First-principles data

Task: estimate the r²SCAN result for rhombohedral Ge5Te6 (0001) [#166].
Answer: E_surf 0.06 J m⁻²

Task: estimate the r²SCAN result for the (211) surface of HoIr [Pm-3m].
Answer: work function 3.29 eV